Simulation summary

Ga8Si3GeO4 in C2, +3% biaxial strain in the (100) plane, other dimensions held / optPBE-vdW / D(E) averaged from about 0.4 eV below to about 0.4 eV above EF 0.124 states/eV per atom
Sc4GeTe3 in Cmmm, Cmmm order / r2SCAN meta-GGA / D(E) averaged from about 0.4 eV below to about 0.4 eV above EF 0.488 states/eV per atom
Co6IrCu2Ru6 in Cm, -0.8% uniaxial strain along [001] / r2SCAN meta-GGA (remark: not the ground state) / D(E) averaged from about 0.4 eV below to about 0.4 eV above EF 1.000 states/eV per atom / spin polarization around the Fermi energy -10.00 % / largest on-site spin moment 2.050 Bohr magnetons / strain energy Es 0.931 meV per atom / uniaxial stress (tension positive) -2.858 GPa
Al6Te7Se in Pm, at 0.5 GPa / vdW-DF-cx (remark: doubtful: the average over energy may be far from the value at the Fermi level itself, and can even change the other way) / D(E) averaged from about 0.4 eV below to about 0.4 eV above EF 0.194 states/eV per atom